Task: estimate the r2SCAN+rVV10 result for the reaction FC6H4NH2 → C6H5FN* + H* (by N-H scission, opening one of the surface's Si-O bonds) on amorphous SiO2 surface bearing 4.1 OH groups per nm² (simulation cell cross-section 1.45 nm²) (remark: one patch of a glass that a learned potential made; the slab has a lower form).
Answer: H-O distance at the transition state (a bond that the reaction forms) 1.65 Å, N-Si distance at the transition state (a bond that the reaction forms) 1.86 Å, N-H distance at the transition state (a bond that the reaction breaks) 1.05 Å, O-Si distance at the transition state (a bond that the reaction breaks) 2.43 Å and lower bound on the transition state's imaginary frequency 228 cm-1

Task: estimate the r2SCAN+rVV10 result for the reaction N-H* + SiMe3(OMe) → N-SiMe3* + MeOH (first ligand exchange) on (0001) surface of β-Si3N4 covered by 6.0 NH2 and 6.0 NH per nm² (periodic surface cell, 1.50 nm²).
Answer: H-O distance at the transition state (a bond that the reaction forms) 1.83 Å, Si-N distance at the transition state (a bond that the reaction forms) 1.84 Å, N-H distance at the transition state (a bond that the reaction breaks) 1.04 Å, Si-O distance at the transition state (a bond that the reaction breaks) 2.55 Å and lower bound on the transition state's imaginary frequency 109 cm-1